{"formula": "CsIr₂As₂", "sg": "I4/mmm", "xc": "r2SCAN+rVV10", "volume per atom [Å^3/atom]": 23.5}
{"formula": "Gd₂CrSiO₈", "sg": "I-4m2", "case": "Cuᵢ", "xc": "DFT (r2SCAN)", "Cu–host binding energy for a single guest atom [eV]": -0.57, "volume occupied by a single inserted Cu atom [Å³]": 8.1, "change in total magnetic moment of the cell on adding one Cu atom [μB]": 0.99}
{"formula": "Sc4SeS5", "sg": "C2/m", "case": "(11-2) surface", "xc": "DFT (r2SCAN)", "VBM depth below vacuum [eV]": 5.77}
{"formula": "Nb₁₆InPbSi₆C₈", "sg": "P-6", "xc": "DFT (PBEsol)", "volume per atom [Å^3/atom]": 14.2}
{"formula": "Ni₇Pt₄", "sg": "P-1", "xc": "DFT (r2SCAN)", "formation enthalpy [eV/atom]": -0.08}
{"formula": "BaPtIn₂", "sg": "Cmcm", "case": "V_In[0]", "xc": "DFT (r2SCAN)", "change in total cell magnetization due to one vacancy [μB]": 0.00}
{"formula": "Ca₁₀AgO₂(PO₄)₆", "sg": "P-3", "xc": "DFT (r2SCAN)", "density ρ [g cm⁻³]": 3.48, "energy above the convex hull of competing phases [meV atom⁻¹]": 21, "E_coh per atom [eV/atom]": 5.74}
{"formula": "AlGe8", "sg": "C2/m", "case": "compare: elements", "xc": "BEEF-vdW", "DFT formation energy E_form (BEEF-vdW) [eV/atom]": 0.033, "Bayesian error estimate for the energy of formation (BEEF-vdW) [eV/atom]": 0.032}
{"formula": "CsIn2GaTh3Te3", "sg": "Immm", "xc": "r2SCAN+rVV10", "bulk modulus B [GPa]": 35}
{"formula": "Sb2O5", "sg": "Pnn2", "xc": "hybrid DFT (HSE06)", "magnetic moment per atom [μB/atom]": 0.00}
{"formula": "PbCl2-type stannous chloride", "xc": "DFT (r2SCAN)", "optical dielectric constant calculated with r2SCAN": 4.73}
{"formula": "HgZn₃₇MnPtTe₄₀", "sg": "Pm", "xc": "r2SCAN+rVV10", "formation enthalpy [eV/atom]": -0.50}
{"formula": "YTa4C5", "sg": "I4/m", "xc": "DFT (r2SCAN)", "formation enthalpy [eV/atom]": -0.62}
{"formula": "K₂Ti₂O₅ (potassium dititanate)", "sg": "C2/m", "xc": "DFT (r2SCAN)", "modulus of rigidity (G) [GPa]": 16, "E [GPa]": 45}
{"formula": "HfNiSb", "sg": "P6₃mc", "xc": "DFT (r2SCAN)", "formation enthalpy [eV/atom]": -0.56}
{"formula": "ScO(IO3)", "sg": "Pnma", "xc": "r2SCAN+D4", "density ρ [g cm⁻³]": 4.17, "energy above the convex hull of competing phases [meV atom⁻¹]": 65}